triclinic K3Na2AlGe2S8 (P-1, #2) by DFT-r2SCAN → bulk modulus 15 GPa
Au3TaTe4 (P-43m), temperature: 300, bands: hse06, carriers: holes, doping: 19 by derived from AMSET without the carriers' screening of phonons (r²SCAN's bands fitted to HSE06's, with spin-orbit coupling), and from the phonons' Boltzmann equation (r²SCAN+rVV10) → peak figure of merit with holes at 300 K for the calculated lattice 0.22
ScCo2In (Fm-3m), (311) surface by DFT-r2SCAN → work function 3.9 eV
orthorhombic Sn6I5Cl7 (Pmn2_1, #31) by rev-vdW-DF2 → volume 31 Å³ per atom